## bare Ru(0001), bis(1-dimethylamino-2-propoxo)nickel adsorbed, 1.57 nm² cell
transition-state theory on optB88-vdW//r2SCAN+rVV10 results
remark: not checked against measurements; the adsorbed molecule has a nearly broken bond
Arrhenius activation energy for molecular desorption (250 °C): 2.86 eV
log10 of the molecular desorption rate constant in s⁻¹ at 150 °C: -15.6
log10 of the molecular desorption rate constant in s⁻¹ at 250 °C: -9.1
log10 of the molecular desorption rate constant in s⁻¹ at 350 °C: -4.7
log10 of the molecular desorption rate constant in s⁻¹ at 450 °C: -1.5

## non-crystalline HfO$_{2}$ with 6.7 surface OH groups per square nanometer, reaction Hf(NEtMe)4 → HfC12H32N4(H)* (in which the surface's O-H bond parts, with what it took from the surface in brackets; Hf(NEtMe)4 = tetrakis(ethylmethylamido)hafnium) at a full inhibitor layer of trimethoxy(propyl)silane (bound by Si(nPr)(OMe)3 + H* → SiC5H13O2* + CH4O; 2.5 per nm²), less one molecule per cell,, 1.19 nm² cell, gas at 10 Pa
transition-state theory on HSE06-D3(BJ)//r2SCAN+rVV10 results
remark: not checked against measurements; one patch of a glass that a learned potential made; with estimated vibrations
log10 of the rate constant of the reverse reaction in s⁻¹ at 250 °C: 11.7

## clean Cu(111), HfCl4 adsorbed on a full inhibitor layer of phenylphosphonic acid (bound by PhPO3H2 → PC6H6O3* + ½ H2; 4.7 per nm²), 1.48 nm² cell, gas at 10 Pa
transition-state theory on r2SCAN+rVV10 results
remark: not checked against measurements; with estimated vibrations
log₁₀ of the equilibrium fractional surface coverage of the undissociated molecule at 250 °C, reactions excluded: -9.2

## amorphous Si$_{3}$N$_{4}$, surface groups: 4.3 NH$_{2}$/nm² + 4.3 NH/nm², reaction Ru(tmm)(CO)3 → Ru(tmm)(CO)2* + CO (Ru(tmm)(CO)3 = tricarbonyl(trimethylenemethane)ruthenium) at a full inhibitor layer of pinacolborane (bound by HBpin + H* → BC6H12O2* + H2; 1.7 per nm²), 1.16 nm² cell, gas at 10 Pa
transition-state theory on rev-vdW-DF2//r2SCAN+rVV10 results
remark: not checked against measurements; a spectator ligand has slipped on or left its metal; from a constrained structure, not a true saddle; its edge-sharing tetrahedra may be unusually reactive; one patch of a glass that a learned potential made; the constraint may raise the top; the slab has a lower form; with estimated vibrations
log10 of net reaction events per site per second at 150 °C, disregarding competing reactions: -32.8
log10 of net reaction events per site per second at 250 °C, disregarding competing reactions: -26.6
log10 of net reaction events per site per second at 350 °C, disregarding competing reactions: -22.3